Calculated properties

Within LAK, Ti substituting for Hf in a TiN(111)/monoclinic HfO2(001)/TiN(111) stack (interface 1, 2.8 Å from the electrode's outermost plane, site with 6 O neighbours, 6.3×10¹³ per cm²) (remark: one site in one model; not checked against measurements) is found to have a formation energy at the electrode's Fermi level (against hcp Ti and hcp Hf) of 0.55 eV.